DFT results

Formula  Case  Theory  Remark  Result
RhAl(110)/TaN(111)/RhAl(110) sandwich with CsCl-type RhAl and 7 atomic planes of N-terminated rock-salt TaN  lowest layer named first, shared in-plane supercell holding 8:12:8 surface cells, peak strain 2.9%, angle between close-packed rows across the lower interface 7°, across the upper 7°  r2SCAN  this method missed its lab check; an idealized interface; a layer is distorted or partly rebuilt; counted to the lower form of the bare face  work of adhesion (between the lower RhAl and the TaN) 1.37 J/m²; work of adhesion (between the TaN and the upper RhAl) 1.28 J/m²
hcp Ru(0001) / 3 atomic planes of O-terminated rutile RuO2(100) / hcp Ru(0001) junction  from bottom to top, 12:5:12 cell coincidence, strain no more than 3%, close-packed rows aligned  PBEsol  the same calculation in r2SCAN missed its lab check; an idealized interface; a layer is distorted or partly rebuilt; a lower structure may exist  work of adhesion (between the lower Ru and the RuO2) 3.59 J/m²